Simulation summary

Crystal; Symmetry; System; Method; Result
tetragonal RhCu₃; I4/mmm, No. 139; -; DFT (LDA); "density of states within about 0.2 eV of the Fermi level 0.693 states/eV per atom; mean Fermi velocity 2.213 10⁵ m/s"
tetragonal UCoP₂; P4/nmm, No. 129; +3% uniaxial strain along [001]; DFT (LDA); magnetic moment 0.31 μB per atom
ZrTiPt2Si2; P-4m2; -; rSCAN; electron effective mass 0.54 electron masses
monoclinic ordered MgS₀.₄Se₀.₂Te₀.₄; C2/m, No. 12; -; DFT (r2SCAN); mean distance from the Mg site to its 6 nearest neighbours 2.790 Å
ZrSnSSe₃; -; two-dimensional structure, -1% uniaxial strain in its plane, at right angles to a shortest lattice vector; DFT-PBEsol; calculated band gap 0.00 eV
orthorhombic TiPt₃Au₂; Cmmm, No. 65; -; EAM (force field); "shear modulus (Hill average) 33.66 GPa; Young's modulus (Hill average) 95.42 GPa; Poisson's ratio (Hill average) 0.417; longitudinal speed of sound in a polycrystal 3.672 km/s; transverse speed of sound in a polycrystal 1.382 km/s; elastic Debye temperature 184.8 K"
monoclinic ordered In₀.₅Ga₀.₂₅Al₀.₂₅Sb₀.₅As₀.₅; Cm, No. 8; -0.8% uniaxial strain along [001]; DFT-PBEsol; volume 28.3 Å³ per atom
ilmenite-type MnGeO3; R-3; -1.5% biaxial strain in the (0001) plane, other dimensions held; DFT-PBEsol; magnetic moment 0.00 μB per atom
orthorhombic W₂Au₁₀Zn₃Pd; Amm2, No. 38; -0.5% biaxial strain in the (001) plane; DFT (r2SCAN); calculated band gap 0.00 eV
cubic TiTaFePt; F-43m, No. 216; on the lattice of TiTaFeCo; DFT (r2SCAN); "density of states within about 0.2 eV of the Fermi level 1.002 states/eV per atom; mean Fermi velocity 3.311 10⁵ m/s; spin polarisation near the Fermi level 1.41 %; shear modulus (Hill average) 56.32 GPa; Young's modulus (Hill average) 159.3 GPa; elastic constant C11 351.9 GPa"
tetragonal Cu₂CoTiSe₄; I-42m, No. 121; -; revTPSS; magnetic moment 0.38 μB per atom
monoclinic Co₂PdNi₂; C2/m, No. 12; -; PET-OMat-S (machine-learned potential); volume 11.8 Å³ per atom
trigonal PtSnMoS₆; P3m1, No. 156; -; rev-vdW-DF2; volume 19.8 Å³ per atom
MgZn3O4; Pmc21; +4.5% shear strain between [010] and [001]; DFT-PBEsol; "hole mass (harmonic mean over directions) 0.756 m_e; energy relative to the unstrained cell 2.869 meV/atom; shear stress 1.723 GPa"
cubic Hf₂Co₆C; Fm-3m, No. 225; -; hybrid DFT (HSE06); calculated band gap 0.00 eV
In3Al2N4Sb; R3m; at 3 GPa; DFT (LDA); volume 15.8 Å³ per atom